Simulation summary

ωB97X-D3(BJ) predicts that gaseous Fe(CO)4(CNMe) (name: tetracarbonyl(methyl isocyanide)iron) has a Hirshfeld charge on Fe of -0.08 e, a lowest Hirshfeld charge on any carbonyl ligand of -0.05 e, a most positive carbonyl ligand charge (Hirshfeld) of 0.02 e and a Hirshfeld charge on the methyl isocyanide ligand of 0.21 e.
ωB97X-D3(BJ) gives gaseous Fe(CO)2 (name: dicarbonyliron) a Hirshfeld charge on Fe of 0.05 e, a Hirshfeld charge on each CO ligand of -0.02 e, a Hirshfeld spin population on the Fe atom of 2.21 and a Hirshfeld spin population per carbonyl ligand of -0.11.
ωB97X-D3(BJ) gives gaseous FeH(CO)4⁺ (singlet, cation of: tetracarbonylhydridoiron) a Hirshfeld charge on Fe of 0.19 e, a Hirshfeld charge on H of -0.01 e, a lowest Hirshfeld charge on any carbonyl ligand of 0.19 e and a most positive carbonyl ligand charge (Hirshfeld) of 0.21 e.
ωB97X-D3(BJ) predicts that gaseous Fe(CO)2(NO)⁻ (singlet, anion of: dicarbonyl(nitrosyl)iron) (remark: a ground state's spin is unsure) has a Hirshfeld charge on Fe of -0.03 e, a Hirshfeld charge on each CO ligand of -0.28 e and a Hirshfeld charge on the nitrosyl ligand of -0.41 e.